Calculations on Cr2Ti2N3 (I4/mmm) with GGA-PBEsol yield an enthalpy of formation of -1.25 eV/atom. Calculations on Ni4Re (I4/m) with GGA-PBEsol yield a D(E) averaged from about 0.2 eV below to about 0.2 eV above EF of 0.692 states/eV per atom, a Voigt–Reuss–Hill shear modulus of 128.8 GPa, a VRH Young's modulus of 334.4 GPa, a c11 of 407.7 GPa, a c12 of 193.6 GPa and a c13 of 224.4 GPa.